Computed values

r²SCAN predicts that Sc₂Zr₂NS₃ (space group #160) has a mean atomic volume of 16.2 Å3/atom.

HSE predicts that lithium cadmium vanadate (space group #63) has a calculated lowest direct bandgap of 4.46 eV.

r²SCAN gives Pd2TlSb (space group P-6m2) a ΔE_f of -0.31 eV per atom.

r²SCAN gives ordered Cs₀.₅Na₀.₅F (space group #129) a ΔE_f of -2.88 eV per atom.

r²SCAN gives CsAgO2 (space group Cmcm) an electronic contribution to the dielectric constant from r2SCAN of 3.78.

GGA-PBE predicts that Pt₅GaSb₂ (space group #55) (non-spin-polarized) has a ΔE_f of -0.28 eV per atom.

GGA-PBE predicts that CrMnPt₆ (space group #225) has a magnetization M of 0.59 μB/atom.

r2SCAN+rVV10 predicts that tin(IV) fluoride (space group #88) has a magnetization M of 0.00 μB/atom.